DFT results

[r²SCANh] orthorhombic silicon diselenide (No. 72), molybdenum substituting for silicon (Mo_Si), 1/12 substitution: calculated ε(lowest unoccupied) − ε(highest occupied) = 1.215 eV
[PBEsol] LiBa2ReN4 (P21/m): calculated largest energy gap near the Fermi level = 1.841 eV, calculated ε(lowest unoccupied) − ε(highest occupied) = 1.841 eV
[PBEsol+DMFT] TiPtNiZn (No. 119), (100) surface, 3.8 Å slab: calculated energy band gap = 0.0 eV
[HSE06] Ga7As2Sb5 (No. 119): calculated largest energy gap near the Fermi level = 0.704 eV, calculated ε(lowest unoccupied) − ε(highest occupied) = 0.704 eV
[PBEsol] TiCu4ZnAl2 (P4/mmm), Au substituting for Zn, 1 in 4: substitution energy E_sub = 0.1 eV
[LDA] ScRhCuAl (No. 216), (110) surface, 13.1 Å slab: density of states within about 0.2 eV of the Fermi energy = 0.606 states/eV per atom
[PBEsol] BaSr2Zr2PbO9 (No. 156) (remark: doubtful: the cell and its end members may not have kept one structure): alloy formation enthalpy from the P-3m1 parent compounds Ba3Zr2PbO9 and Sr3Zr2PbO9 = -0.704 meV atom⁻¹
[r²SCAN+rVV10] ScNiCu (No. 63), (100) surface, 3.9 Å slab: density of states within about 0.2 eV of the Fermi energy = 0.653 states/eV per atom
[HSE06] NbNi3, (0001) thin film, approximately 13 Å thick, with Ti on the outermost Nb sites: calculated energy band gap = 0.0 eV
[r²SCAN+SOC] V10Mo (No. 12): density of states within about 0.4 eV of the Fermi energy = 1.442 states/eV per atom
[PBEsol] AlAsSiS, gallium substituting for aluminum (Ga_Al) in a sheet, 1/12 substitution: calculated largest energy gap near the Fermi level = 1.672 eV, calculated ε(lowest unoccupied) − ε(highest occupied) = 1.672 eV
[PBEsol] NbRu2Pt (No. 123), tantalum substituting for niobium (Ta_Nb), 1/8 substitution: density of states within about 0.4 eV of the Fermi energy = 0.772 states/eV per atom
[HISS] Cu2HgSiSe4 (Pmn21), W substituting for Hg, 1 in 4: calculated largest energy gap near the Fermi level = 0.401 eV, calculated ε(lowest unoccupied) − ε(highest occupied) = 0.401 eV, total magnetization of the cell = 2 Bohr magnetons, maximum local spin moment = 1.181 Bohr magnetons
[HSE06] Mg2TaN3 (No. 15), (110) surface, 9.9 Å slab: E_vac − E_CBM = 2.0 eV
[r²SCAN+SOC] SrScSn (No. 129), (100) surface, 4.8 Å slab: calculated energy band gap = 0.0 eV
[HSE06] Ba3SrNi2O8 (Amm2): magnetic moment = 0.0 μB/atom
[PBEsol] ZrPtZn2 (F-43m), (110) surface, 8.9 Å film: surface energy γ = 1.6 J m⁻²
[r²SCAN+D3(BJ)] CaSn2S5 (No. 59), two-dimensional crystal, 3 ML: average electron effective mass = 0.30 m0
[r²SCAN+rVV10] ordered In0.75Ga0.25P (No. 6), iron substituting for gallium (Fe_Ga), 1/4 substitution: total magnetization of the cell = 5 Bohr magnetons, maximum local spin moment = 3.593 Bohr magnetons
[BLYP] Cd4HgSSe4 (No. 44), (100) surface, 8.6 Å slab: ionization potential = 5.5 eV
[r2SCAN] β-CeZnPO, sulfur substituting for oxygen (S_O), 1/8 substitution (remark: doubtful: it includes the strain energy of another functional's geometry): substitution energy E_sub = 3.8 eV
[optB88-vdW] Ti5Sn3 (No. 193), tantalum substituting for titanium (Ta_Ti) (15-fold site), 1/20 substitution (remark: doubtful: it includes the strain energy of another functional's geometry): substitution energy E_sub = 0.9 eV
[PBEsol] Mg5PbNb2Ir8 (No. 123), distant dopant pair (remark: doubtful): pair binding energy (negative = bound) = 0.695 eV
[PET-OMat-S (machine-learned potential)] TiAuAl (No. 187): polycrystalline shear modulus in the Voigt-Reuss-Hill approximation = 58.21 GPa, E_Hill = 150.8 GPa, elastic modulus C11 = 235.2 GPa, elastic modulus C12 = 106.0 GPa, elastic modulus C13 = 74.75 GPa, elastic modulus C33 = 157.0 GPa
[PBEsol] AuSb (Pnma), In substituting for Sb, 1 in 16: lattice parameter a = 8.224 Å, b-axis length = 3.792 Å, c lattice constant = 5.587 Å, average distance from the dopant site to its 6 nearest neighbors = 2.870 Å, volume change per atom = -0.287 %
[HSE06] SrY4Se5 (No. 12), (110) surface, 7.7 Å slab: density of states within about 0.2 eV of the Fermi energy = 0.438 states/eV per atom
[r2SCAN] CaIrSn3 (No. 107), (100) surface, 9.5 Å slab: mean distance to the closest neighbouring atom = 2.737 Å, film thickness measured between the outermost atomic centers = 7.872 Å, min. internuclear distance = 2.537 Å
[PBEsol] Ta3IrRh2 (No. 123), (101) surface, 5.5 Å slab: density of states within about 0.2 eV of the Fermi energy = 1.035 states/eV per atom
[PET-OMAD-S (machine-learned potential)] Y4Ni2InSn4 (No. 2), neutral missing yttrium atom (v_Y) (16-fold site), supercell size: 33 atoms, reference: pure elements: E_f = 3.0 eV
[HSE06] Nb8In (No. 139), (110) surface, 13.9 Å slab: density of states within about 0.2 eV of the Fermi energy = 0.861 states/eV per atom
[MACE-MPA-0 (machine-learned potential)] Fe2RhAu5Al4 (No. 139): Debye temperature (elastic) = 173.0 K
[HSE06] CaGa4O7 (C2/c), Re substituting for Ga (site 2 of 2), 1 in 8 (remark: doubtful): substitution energy E_sub = 4.8 eV